DFT results

RPBE//rev-vdW-DF2 gives the reaction Ir(MeCp)(cod)* → Ir(cyclo[CCH2CH2CHCHCH2CH2CH])(MeCp)* + H* on Ir(100) (cod: 1,5-cyclooctadiene) (remark: this method puts whole depositions too far uphill; an adsorbate's ring lies on the surface, and has nearly left its metal) a ΔE_rxn (species adsorbed separately) of -2.00 eV.